When gas-phase abstraction from IrH(CO)₄ by NH₂ to form Ir(CO)₄ and NH₃ is calculated with ωB97M-V//ωB97X-D3(BJ) (remark: this method missed its lab check on activation energies; strong spin-orbit coupling is left out), the activation enthalpy at 298 K relative to the separated reactants on the doublet surface is 1.4 kJ mol⁻¹.